First-principles data

[GGA-PBEsol] Au4TiZn3 (I4/mmm, tetragonal): calculated density = 13.62 g/cm³, ⟨dNN⟩ = 2.683 Å, lattice parameter along the a axis = 6.426 Å, unit-cell parameter c = 12.18 Å
[r²SCAN] TaV15 (Cmmm, orthorhombic): calculated density = 7.197 g/cm³, ⟨dNN⟩ = 2.568 Å, lattice parameter along the a axis = 6.018 Å, b-axis lattice constant = 8.505 Å, unit-cell parameter c = 8.521 Å, average of the 8 shortest interatomic distances from the Ta site = 2.650 Å
[r²SCAN] Ni6Pd2Ru (Immm, orthorhombic): calculated density = 10.14 g/cm³, ⟨dNN⟩ = 2.528 Å, lattice parameter along the a axis = 3.576 Å, b-axis lattice constant = 7.730 Å, unit-cell parameter c = 7.887 Å, average of the 12 shortest interatomic distances from the Ni site = 2.577 Å
[GGA-PBEsol] Pd4Si (P4/nmm, tetragonal): calculated density = 10.14 g/cm³, ⟨dNN⟩ = 2.475 Å, lattice parameter along the a axis = 3.929 Å, unit-cell parameter c = 9.628 Å, mean first-shell distance at the Pd site = 2.643 Å; vs experiment: Pd4Si (triclinic, P-1): density 10.67 g/cm³ (calculated from X-ray cell)
[r²SCAN] In6Ag2Ga (P-3m1): calculated density = 7.474 g/cm³, ⟨dNN⟩ = 2.907 Å, lattice parameter along the a axis = 4.750 Å, unit-cell parameter c = 11.08 Å, average of the 14 shortest interatomic distances from the In site = 3.511 Å
[r²SCAN] CGe13Si2 (P3m1, trigonal): calculated density = 4.977 g/cm³, ⟨dNN⟩ = 2.353 Å, lattice parameter along the a axis = 3.900 Å, unit-cell parameter c = 25.64 Å, average of the 4 shortest interatomic distances from the C site = 2.244 Å
[r²SCAN] As4BeCdGe2 (I-42m, tetragonal): calculated density = 5.255 g/cm³, ⟨dNN⟩ = 2.348 Å, lattice parameter along the a axis = 5.651 Å, unit-cell parameter c = 11.21 Å, average of the 4 shortest interatomic distances from the Cd site = 2.583 Å
[r²SCAN+rVV10] Sn3SSe5 (Cm): calculated density = 5.580 g/cm³, ⟨dNN⟩ = 2.668 Å, lattice parameter along the a axis = 14.05 Å, b-axis lattice constant = 3.803 Å, unit-cell parameter c = 9.046 Å, ∠(a, c) of the conventional cell = 105.4 °
[r²SCAN] AsGa6N2P3 (Cm, monoclinic): calculated density = 4.915 g/cm³, ⟨dNN⟩ = 2.133 Å, lattice parameter along the a axis = 6.321 Å, b-axis lattice constant = 10.98 Å, unit-cell parameter c = 6.330 Å, ∠(a, c) of the conventional cell = 109.1 °
[GGA-PBEsol] LaPt2Si2 (I4/mmm, tetragonal): calculated density = 10.86 g/cm³, ⟨dNN⟩ = 2.609 Å, lattice parameter along the a axis = 4.240 Å, unit-cell parameter c = 9.952 Å, average of the 16 shortest interatomic distances from the La site = 3.252 Å
[r²SCAN] Hf2MnNi2 (Immm, orthorhombic): calculated density = 11.22 g/cm³, ⟨dNN⟩ = 2.490 Å, lattice parameter along the a axis = 4.032 Å, b-axis lattice constant = 5.131 Å, unit-cell parameter c = 7.574 Å, average of the 15 shortest interatomic distances from the Hf site = 2.995 Å
[r²SCAN] Pt4Al (I4/m): calculated density = 17.84 g/cm³, ⟨dNN⟩ = 2.723 Å, lattice parameter along the a axis = 6.148 Å, unit-cell parameter c = 3.975 Å, average of the 12 shortest interatomic distances from the Pt site = 2.771 Å